RbHf2Zr2N5 (R-3m, rhombohedral) by r2SCAN meta-GGA => net moment 0.00 μB/atom